Computed values

We ran RPBE ΔSCF on r2SCAN+rVV10 geometries on a surface Mo atom (bonded to O and 10 Mo, and to C of the adsorbate; 1.1 Å below the adsorbate-free surface's top heavy atom) beside intact adsorbed butanal on Mo(110), with half a layer of O in threefold hollows (2×1) (coverage 0.89 per nm²) (remark: its lab check passed, but had no case like this) and found that its Mo 3d5/2 XPS peak position on a Fermi-referenced binding-energy scale calibrated with one measured line is 228.10 eV and its binding energy offset of the molybdenum 3d5/2 photoemission peak from the substrate's own peak is 0.21 eV.